First-principles data

tetragonal BaAu<sub>2</sub>SnGe [P4/nmm]; r²SCAN; average volume per atom 24.6 Å^3/atom